First-principles data

According to HSE06 hybrid DFT, Cs2Cd3Te4 (Ibam) has a calculated band gap of 2.45 eV. In experiments on it, the band gap is 2.45 eV (direct).

At the HSE06 hybrid DFT level, TlTaBr5Cl3 (P-1) shows a calculated band gap of 2.65 eV.

According to DD-r2SCANH with spin-orbit coupling, Li3(OH)2I (Pmmn) has a calculated band gap of 6.05 eV.

At the DD-RSH-CAM with spin-orbit coupling level, Rb2NaAlSb2 (Ibam) shows a calculated band gap of 1.93 eV.

At the HSE06 hybrid DFT level, PbB2O3F2 (P31m) shows a calculated band gap of 6.73 eV.

At the r2SCAN meta-GGA level, LuBO3 (P6_3/mmc) shows a calculated band gap of 3.29 eV.

At the HSE06 hybrid DFT level, Ag2SnBr6 (Cm) shows a calculated band gap of 1.63 eV.

According to HSE06 hybrid DFT, KZnHF2 (P4/mmm) has a calculated band gap of 3.49 eV.